MACE-MPA-0 (machine-learned potential) predicts that Zr2Ti2Si3Ge (space group Pm) has an atomic volume of 16.5 A^3/atom.